1. BeAl2O4 (beryllium aluminum oxide) (space group Pnma, orthorhombic): BLYP static k value 10.0; vs measured: static permittivity = 8.93 (chrysoberyl)
2. 1T-ZrS2 (space group P-3m1): HSEsol static k value 27.5; vs measured: static permittivity = 34.5 (CdI2 type, in the basal plane, 298 K, from oscillator fit to reflectance, infrared reflectance)
3. monoclinic Li2CO3: r²SCAN static k value 5.2; vs measured: static permittivity = 4.9 (monoclinic, at 166 kHz)
4. GaP (gallium phosphide): LDA static k value 12.5; vs measured: static permittivity = 11.11 (cubic)
5. wolframite-type MnWO4: r2SCAN+D4, with HSE06's ε∞ static k value 15.2; vs measured: static permittivity = 14.5 (ceramic, at microwave frequency)
6. antimonselite (Sb2Se3): RPBE (remark: it relaxed far from the starting structure) static k value 44.2; vs measured: static permittivity = 110 (at 10 GHz, approximate)
7. rocksalt AgBr (space group Fm-3m, cubic): r²SCAN static k value 12.4; vs measured: static permittivity = 12.17 (298 K)
8. Ag2Mo2O7 (silver molybdenum oxide) (space group P-1, triclinic): B3LYP (remark: it relaxed far from the starting structure) static k value 13.2; vs measured: static permittivity = 13.3 (ceramic, microwave frequency, sintered at 460 °C)
9. B4C (space group Cm, monoclinic): HSE06+D3 static k value 7.6; vs measured: B4C (rhombohedral, R-3m): static permittivity = 10
10. thortveitite-type Mn2P2O7 (space group C2/m): GGA-PBE static k value 13.2; vs measured: static permittivity = 7.34 (ceramic, microwave frequency)
11. 2H-MoSe2 (space group P63/mmc, hexagonal): PBE0 static k value 10.8; vs measured: static permittivity = 17.8 (2H, in the basal plane, infrared reflectivity)
12. BaMgF4 (space group Cmc21): r²SCAN static k value 10.5; vs measured: BaMgF4 (Cmc21): static permittivity = 10 (film)
13. ErFeO3 (space group Pnma): revPBE+D3 static k value 46.4
14. scheelite LiGdF4: GGA-PBEsol static k value 8.7
15. Sr(N3)2 (space group Fddd, orthorhombic): r2SCAN0 static k value 6.0; vs measured: static permittivity = 8.3
16. cubic Na2WO4: r2SCAN+rVV10 static k value 5.4; vs measured: static permittivity = 5.8 (ceramic, microwave frequency, cold sintered, over 92% dense)